ωB97X-D3(BJ) run on gaseous Ti(NMe2)2(OH)2, name: bis(dimethylamido)dihydroxotitanium finished: largest N-Ti-O angle = 111 degrees, O-Ti-O angle = 113 degrees